DFT results

The etch step (*Ge)2(*GeH)Ge(SH) + HF(g) → (*Ge)2GeF(SH) + *GeH2 (HF breaking the Ge-Ge dimer bond) on SH/H-terminated Ge(100)-(2×1), one SH and one H per dimer, with the SH groups all on one side of the row (at a site where one Ge atom starts bonded to S at 2.26, Ge at 2.45, Ge at 2.46, Ge at 2.50 Å, 1.28 nm² cell) was studied in HSE06-D3(BJ)//r²SCAN+rVV10 with a ωB97M-V cluster correction (remark: r2SCAN+rVV10 missed its lab check on barriers), where its activation barrier (from the adsorbed state) equals 1.68 eV, its transition-state energy (relative to the separated reactants) equals 1.27 eV and its reverse barrier equals 1.70 eV. Within DFT-PBEsol, the band of the Si-O stretch of O bonded to Ru and Si (one mode per cell) at the reacting site after the step O-Ru(C5H5)(CO)2* + H2O → O-Ru(OH)(CO)2* + CpH (earlier: RuCpEt(CO)2 binds at O-H and loses Et as C2H6) on hydroxylated α-cristobalite SiO₂(101) (single silanols, 4.9 OH/nm²) (1.6 nm² cell) (remark: not checked against measurements; the product may have lower forms) is found to have an infrared intensity (per cell, field normal to the surface) of 140 km/mol. Within LAK on r²SCAN geometries, ZnO:Nb (P6_3mc, N_Nb = 5.9×10²⁰ cm⁻³, substitutional on 1.39% of the Zn sublattice) (periodic array of neutral dopants, at the undoped r2SCAN lattice, site symmetry m, no spin-orbit coupling) (remark: the same calculation in HSE06 missed its lab check; another form is close in energy, and other methods may prefer it) is found to have a calculated change in the band gap on doping (between the host-like band edges) of -0.005 eV. Within DFT-r2SCAN, an O atom (bonded to 1 In and 3 Ga; 2.98 Å from the defect) at an O vacancy with two H 4.0 and 5.8 Å away (charge +2; as one H on metal and a hydroxyl; the missing O was bonded to 3 Ga; the metals nearest to the vacant site are Ga at 2.1 Å, Ga at 2.2 Å, Ga at 2.6 Å, Ga at 2.8 Å and Ga at 3.0 Å) in amorphous ternary oxide containing indium and gallium in a mole ratio of 1 to 5 (remark: not checked against measurements; a learned potential made the glass; includes a lasting rearrangement of the glass; without the cell's charged background, about 0.2 eV higher per unit of positive charge; with the core hole its sign may differ) is found to have an initial-state O 1s binding-energy shift (relative to its element's mean in the defect-free film) of 0.40 eV and an initial-state O 1s binding-energy shift (relative to the same atom without the defect) of -0.01 eV. Within DFT-r2SCAN, an As dangling bond backed by one As atom, one Ga atom and one In atom near the Al₂O₃ interface with the As-terminated (001) face of In₀.₅Ga₀.₅As (1.4 Å into the In0.5Ga0.5As from interface 2, the lower As-terminated (001) face of In0.5Ga0.5As against Al2O3, total charge 0, reaction: As-H + H′2 → As-H′ + HH′) (remark: one path at one site in one model; an end point may not be fully relaxed; not checked against measurements) is found to have an energy of the final state relative to the neutral passivated site alone and H2 in the gas of 0.15 eV. Within RPBE ΔSCF on r²SCAN+rVV10 geometries, an Al atom (in C3H11AlN; bonded to 2 H and N, and to 3 Mo of the surface) of reacted AlH3(NMe3) (split into C3H11AlN (on Mo) and H (on Mo)) on bare Mo(110) (coverage 0.89 per nm²) (remark: its lab check passed, but had no case like this; its calibration, in a metal, may not carry over; other products may be lower) is found to have a core-level Al 2p3/2 binding energy (from the Fermi level, calibrated to one measured line) of 73.00 eV. Within LAK on r²SCAN geometries, an O atom (bonded to 3 In and 1 Ga; 2.45 Å from the defect) at an O vacancy holding one H (charge -1; as H on metal; the missing O was bonded to 2 In and 2 Ga; nearest metals In at 1.9 Å, Ga at 2.1 Å, In at 2.2 Å, Ga at 2.3 Å and Ga at 3.4 Å) in amorphous ternary oxide containing indium and gallium in a mole ratio of 2 to 1 (remark: such values missed their lab check; a learned potential made the glass; it may ionize in a larger cell; metals trap two of the electrons, and in HSE06 such forms are almost never as stable as charge +1; includes a lasting rearrangement of the glass) is found to have a quadrupole coupling C_Q of ¹⁷O of 3.88 MHz. Si–Si bond oxidation in Si(SiH₃)F₂-SiH₃ (Si cluster model) by aqueous HO₂⁻ (4 further explicit waters, etchant at 1 mol/L, multistep oxidation) was studied in LC-ωPBE-D3(BJ)/SMD//B3LYP-D4 (remark: this method missed its lab check; a deeper minimum may come first, from which it would be higher), where its Gibbs energy barrier at 25 °C (largest rise from the reactants or any minimum reached first) equals 49.5 kJ/mol and its log10 of the Eyring rate per bond in s⁻¹ (25 °C, 1 mol/L of etchant) equals 4.1. Within r²SCAN on HSE06 geometries, the Zn–Ga complex (Zn_Al–Ga_Al) in aluminium nitride (charge 0, spin 1/2, about Cs symmetry, nucleus: Al with 4 N at 1.87 to 1.90 Å, 1.9 Å from the atom with the most spin) (remark: the isotropic part lacks core polarization) is found to have an isotropic ²⁷Al hyperfine coupling a of -20.7 MHz and an axial ²⁷Al hyperfine coupling b (A∥ = a + 2b) of 0.57 MHz. Within DFT-HSE06, Pt on Si's site in 3C-SiC (space group F-43m) (3C polytype, charge 0, spin 1, about Cs symmetry, nucleus: C with 4 Si at 1.88 to 1.89 Å, 4.76 Å from the atom with the most spin, mean of 4 alike, the higher in isotropic coupling's size of 2 such) (remark: the ground state is unsure) is found to have an isotropic ¹³C hyperfine coupling a of 5.31 MHz, an axial ¹³C hyperfine coupling b (A∥ = a + 2b) of 0.78 MHz, a net spin on the atom (in its Voronoi cell) of 0.014 electrons, a net s spin on the atom (in its PAW sphere) of 0.002 electrons and a net p spin on the atom (in its PAW sphere) of 0.007 electrons. The S–Ca complex (S_N–Ca_Ga) in gallium mononitride (net spin 1 μB at charge +1 and 0 μB at charge 0) was studied in HISS, where its mass-weighted displacement ΔQ between the charge states (+1/0) equals 2.01 amu^½ Å and its largest displacement of an atom between the charge states (+1/0) equals 0.14 Å. Within PBEsol ΔSCF on r²SCAN+rVV10 geometries, a surface O atom (bonded to H and Zn, and to In of the adsorbate; donating an H bond to O; 0.5 Å above the adsorbate-free surface's top heavy atom) beside the adsorbed product of the step O-InMe(dmp)* + H2O → O-In(OH)(dmp)* + CH4 (earlier: InMe2(dmp) binds at O-H and loses Me as CH4; dmp = 3-dimethylaminopropyl) on hydroxylated (0001) slab of wurtzite ZnO (bridging OH: 5.6 nm⁻²) (coverage 0.92 per nm²) (remark: its lab check passed, but had no case like this; the slab has an unscreened polarization field; the slab's own field lowers the top's lines by roughly 0.2 eV against the substrate's; the product may have lower forms) is found to have a core-level O 1s binding energy (from the vacuum level of the adsorbate-free surface, calibrated to one measured line) of 534.11 eV and a core-level O 1s binding-energy shift (relative to the substrate's own line) of 0.58 eV. Within DFT-r2SCAN, a Zn atom (bonded to 4 O; 3.99 Å from the defect) at an O vacancy (charge 0; the missing O was bonded to 4 Zn; nearest metals Zn at 1.6 Å, Zn at 1.7 Å, Zn at 1.8 Å, Zn at 2.0 Å and Zn at 3.4 Å) in amorphous ternary oxide containing indium and zinc in a mole ratio of 1 to 5 (remark: such values missed their lab check; a learned potential made the glass) is found to have a quadrupole coupling C_Q of ⁶⁷Zn of -22.1 MHz and a field-gradient asymmetry η of 0.22. The Sr–C complex (Sr_Zr–C_O) in monoclinic zirconium oxide (charge +1, spin 1/2, on the O site with 3 Zr at a mean 2.09 Å, about C1 symmetry, nucleus: O with 1 C at 1.44 Å and 4 Zr at 2.24 to 2.71 Å, 1.44 Å from the atom with the most spin) was studied in DD-PBE0 on HSE06 geometries (remark: this charge is never the stable one), where its isotropic ¹⁷O hyperfine coupling a equals -5.66 MHz, its axial ¹⁷O hyperfine coupling b (A∥ = a + 2b) equals -8.58 MHz, its quadrupole coupling eQVzz/h of ¹⁷O equals -6.45 MHz and its net spin on the atom (in its Voronoi cell) equals 0.061 electrons. the reaction cyclo[CH(SiI)CHCHCHCH]* → cyclo[CH(Si)CHCHCHCH]* + I* on ScSi(010) was studied in non-spin-polarized r²SCAN+rVV10//rev-vdW-DF2 (remark: the same calculation in rev-vdW-DF2 missed its lab check; these minima needn't be the lowest), where its forward barrier from the local minimum just before the transition state equals 0.022 eV and its reverse barrier from the local minimum just after the transition state equals 1.901 eV. A Ti atom (bonded to 3 N at 1.98 to 2.11 Å, 2 O at 2.15 to 2.17 Å and 1 Cl at 2.35 Å; bonded to the added Cl; in the electrode's outer plane that the polarization points towards) at Cl on O's site (1.5 Å into the orthorhombic Hf0.5Zr0.5O2 from the electrode's outer plane that the polarization points towards) in a stack of TiN(111)/orthorhombic Hf₀.₅Zr₀.₅O₂/TiN(111) stack with 5.6 additional O atoms per nm² was studied in PBEsol ΔSCF on r²SCAN geometries (remark: atoms' shifts narrowly missed their lab check; one small model of the interface; the oxide has a head-to-head domain wall), where its core-level Ti 2p3/2 binding energy (from the Fermi level, calibrated to one measured line) equals 455.04 eV, its core-level Ti 2p binding-energy shift (relative to the mean line inside the electrode without the defect) equals -0.56 eV, its initial-state part of the Ti 2p shift (relative to the mean line inside the electrode without the defect) equals -0.44 eV and its final-state (screening) part of the Ti 2p shift (relative to the mean line inside the electrode without the defect) equals -0.12 eV. Within HSE06 on r²SCAN geometries, heavily carbon-doped BAs (F-43m, 2.3×10²¹ dopant atoms/cm³ on 6.25% of the arsenic sites) (periodic array of neutral dopants, at the undoped r2SCAN lattice, no spin-orbit coupling) (remark: not checked against measurements) is found to have a band velocity relative to the undoped band's (corrected for the array's band folding, at the Fermi surface) of 1, a spectral weight kept by the unfolded band (at the Fermi surface) of 95 %, a share of the band on C (at the Fermi surface) of 2.7 % and a share of the band on the replaced atom before doping (at the Fermi surface) of 3.5 %. A Ti atom (in C4H13N2OTi; bonded to O and 2 N, and to 2 O of the surface) of the adsorbed product of the step O-Ti(NMe2)3* + H2O → O-Ti(NMe2)2(OH)* + HNMe2 (earlier: Ti(NMe2)4 binds at O-H and loses NMe2 as HNMe2) on hydroxylated hexagonal La₂O₃(0001) surface at a coverage of 10.0 OH nm⁻² (coverage 0.83 per nm²) was studied in r²SCAN+rVV10 (remark: one of several forms of this termination; the surface is metastable, as it has a lower form; the product may have lower forms), where its bond length Ti-O equals 1.96 Å, its shortest bond length Ti-N equals 1.97 Å, its longest bond length Ti-N equals 1.98 Å, its shortest bond length Ti-O (to the surface) equals 1.77 Å, its longest bond length Ti-O (to the surface) equals 2.11 Å and its height above the adsorbate-free surface's top heavy atom equals 1.3 Å. The Sn–Au complex (Sn_Si–Au_Si) in elemental silicon (charge 0, spin 1/2, about Cs symmetry) was studied in DD-PBE0 on HSE06 geometries, where its net spin on all the Au atoms equals 0.16 electrons, its net spin on all the Si atoms equals 0.83 electrons and its net spin on all the Sn atoms equals 0.01 electrons. Within r²SCAN on r²SCAN+rVV10 geometries, Li substituting for Al at the 180° domain wall on (101̄0) in wurtzite AlN (the zigzag inversion boundary IDB*, charge -2, one defect per 185 Å² of wall, wall moving held flat) (remark: not checked against measurements; uncorrected for its images' field, which can attract the wall) is found to have a barrier for the wall to step through the defect (easier direction) of 4.718 eV, a barrier for the wall to step through the defect (harder direction) of 5.174 eV, a highest overall climb for the wall to pass the defect (easier direction) of 6.275 eV and a highest overall climb for the wall to pass the defect (harder direction) of 6.276 eV. Within r²SCAN+rVV10, the ligand transfer F* + B(CH3)3 → CH3* + BF(CH3)2, which hands CH3 to a top Zr atom (originally bonded to 6 F) on β-ZrF4(-111) (1.80 nm² cell) is found to have a zero-point correction to the activation barrier (from the adsorbed state) of 0.02 eV, a zero-point correction to the transition-state energy (relative to the separated reactants) of 0.06 eV, a zero-point correction to the adsorption energy before reaction of 0.04 eV and a zero-point correction to the reaction energy (from the separated reactants to the separated products) of -0.04 eV. The H–vacancy complex (Hᵢ–V_Sn) in alpha-tin(II) oxide (charge -1, C1 but nearly Cs symmetry, local vibrational mode: the highest of 3, mainly a stretch of O-H) was studied in DFT-r2SCAN, where its anharmonic fundamental wavenumber (along this mode alone) equals 3488 cm-1, its anharmonic first-overtone wavenumber equals 6810 cm-1, its anharmonic fundamental wavenumber (with D in place of H) equals 2570 cm-1, its anharmonic H/D wavenumber ratio equals 1.357 and its anharmonic change of the wavenumber (from the harmonic one) equals -4.4 %. Within r²SCAN+rVV10, the ligand transfer O* + SO2Cl2 → O-SO2Cl* + Cl*, which hands Cl to a top Sc atom (originally bonded to 5 O) on (111)-oriented bixbyite Sc₂O₃ with a clean surface (1.67 nm² cell) (remark: the ligand ends on another atom) is found to have a zero-point correction to the reaction energy (from the separated reactants to the product) of 0.05 eV. CHCCHCH2CHC adsorbed on Pt(111) was studied in rev-vdW-DF2 (remark: this method missed its lab check), where its formation energy (against CH4(g) and H2(g)) equals 5.73 eV. An O atom (neighbours Ga at 1.84 Å (which has 4 O), Zn at 2.01 Å (4 O), In at 2.11 Å (5 O); 3.6 Å from the defect) at an O vacancy holding one H (charge -1; as H on metal; the missing O was bonded to 4 Zn; nearest metals Zn at 1.8 Å, Zn at 1.9 Å, Zn at 2.1 Å, Zn at 2.1 Å and Ga at 3.5 Å) in In-Ga-Zn oxide (amorphous, 5:1:6 metal atomic ratio) was studied in LAK ΔSCF on r²SCAN geometries (remark: not checked against measurements; a learned potential made the glass; it may ionize in a larger cell; metals trap two of the electrons, and in HSE06 such forms are almost never as stable as charge +1; without the cell's charged background, about 0.2 eV higher per unit of positive charge), where its core-level O 1s binding-energy shift (relative to its element's mean in the defect-free film) equals 0.25 eV. O₃* → O₂* + O* on Ru(0001) with 9.8 × 10¹⁴ O atoms/cm² present beforehand (1.02 nm² cell) was studied in harmonic transition-state theory on r²SCAN+rVV10//rev-vdW-DF2 (remark: the same calculation in rev-vdW-DF2 missed its lab check on clean surfaces' barriers; any barrier to entering the layer is left out; no saddle was found on the path), where its log10 of the reaction probability per collision from the gas (300 °C, if the layer doesn't block it) equals 0.0. Within r²SCAN+rVV10, the reaction B(CH3)3(g) → B(CH3)2* + CH3* (dissociative adsorption) at two bonded surface atoms (bare C and bare C) on otherwise H-passivated C(110) diamond surface (1.07 nm² cell) is found to have a length of the new B-C bond in the product of 1.70 Å and a length of the new C-C bond in the product of 1.58 Å. Within r²SCAN+rVV10, the reaction Zn* + F* + CH3OH(g) → Zn(OCH3)* + HF(g) at the added Zn atom (originally bonded to 5 F) on ZnF₂ (110) with one ZnF₂ unit added (1.65 nm² cell) (remark: not checked against measurements) is found to have a reaction energy of the ligand's uptake of 0.09 eV. Within rev-vdW-DF2, the reaction Ti(CH3)2Cp2(g) + 16 SiH2I2(g) → TiSi2(s) + 2 SiI4(g) + 12 SiI2(g) + 12 CH4(g) (remark: this method missed its lab check, putting depositions too far uphill) is found to have an electronic reaction energy of 1.45 eV, a reaction free energy with each gas at 1 bar (200 °C) of -3.24 eV, a reaction free energy with each gas at 1 bar (300 °C) of -4.50 eV and a reaction free energy with each gas at 1 bar (400 °C) of -5.74 eV. Se-site N (N_Se) in cubic MgSe₄Zn₃ (space group P4̄3m) (an ordered alloy) was studied in DFT-r2SCAN, where its Bader charge of the N atom (defect charge -1) equals -1.67 e. Within rev-vdW-DF2, the band of the less bonded S-H stretch of hydrogen-bonded SH2 bonded to Zn (the higher in wavenumber of 2 such; one mode per cell) at the reacting site after the step S-H* + SiMe3(NMe2) → S-SiMe3* + HNMe2 on zinc-blende ZnS(110), with one H2S for each top Zn, a third of them split into SH and H (1.2 nm² cell) (remark: the product may have lower forms) is found to have a mean length of the stretching bonds of 1.372 Å. The W–La complex (W_Hf–La_Zr) in hafnium zirconate (space group Pc) (polar orthorhombic phase, Hf and Zr in alternate (001) planes, charge -2, spin 3/2, about C1 symmetry, nucleus: Zr with 7 O at 2.05 to 2.22 Å, 3.48 Å from the atom with the most spin) was studied in PBEsol on HSE06 geometries (remark: hardly checked against measurements for such a metal; the isotropic part lacks core polarization), where its axial ⁹¹Zr hyperfine coupling b (A∥ = a + 2b) equals -0.36 MHz.